Crystal	Space group	Functional	Bulk modulus K [GPa]
ZrTaC₂	I4₁/amd	r2SCAN	284